First-principles data

We ran LAK ΔSCF on r2SCAN geometries on an O atom (neighbours Zn at 1.86 Å (which has 2 O), Zn at 2.01 Å (4 O), Zn at 2.01 Å (4 O), In at 2.15 Å (5 O); 3.23 Å from the defect) at interstitial H (charge -1; as H on metal; nearest metals Zn at 1.7 Å, Zn at 1.7 Å, Zn at 1.9 Å, Zn at 3.1 Å and Zn at 3.2 Å) in In-Zn-O in the amorphous phase (In:Zn at. ratio 1:5) (remark: not checked against measurements; a learned potential made the glass; usually not the lowest form at this charge; without the cell's charged background, about 0.2 eV higher per unit of positive charge) and found that its O 1s chemical shift in binding energy, referenced to the average of all O sites in the defect-free film is 0.51 eV.
When interstitial Ta in zinc-blende GaAs (F-43m) (charge +1, spin 1, about C3v symmetry, nucleus: Ga with 4 As at 2.44 to 2.45 Å, 4.7 Å from the atom with the most spin, mean of 6 alike) is calculated with HSE06 hybrid DFT (remark: the isotropic part lacks core polarization), the Fermi contact term for ⁶⁹Ga is 20.3 MHz and the axial hyperfine coupling constant b of ⁶⁹Ga (with A∥ = a + 2b) is 0.98 MHz.
We ran PBEsol on HSE06 geometries on a Rh_{Ti} center in antiferrodistortive strontium titanate (charge +1, spin 1, about C1 symmetry, nucleus: O with 1 Rh at 1.86 Å, 1 Ti at 2.14 Å and 2 Sr at 2.68 to 2.75 Å, 1.86 Å from the atom with the most spin) (remark: some of the distortion may be the host's own) and found that its a_iso(¹⁷O) is -4.31 MHz, its axial component of the ¹⁷O hyperfine tensor, (A∥ − A_iso)/2 is 11.7 MHz, its nuclear quadrupole coupling constant of ¹⁷O is -3.38 MHz and its atomic spin population (Voronoi partitioning) is 0.308 electrons.
We ran rev-vdW-DF2 on the band of the Ge-C stretch of CH3 bonded to Ge (mixed with the twist of GeH2 bonded to C and Si; 2 modes per cell) at the reacting site after the step GeH3CH3(g) → GeH2CH3* + H* (at the two atoms of one dimer (bare Si and bare Si)) on (2×1) reconstruction of clean Si(001) (A_cell = 2.4 nm²) (remark: the product may have lower forms) and found that its intensity-weighted centroid of the harmonic frequencies is 567 1/cm.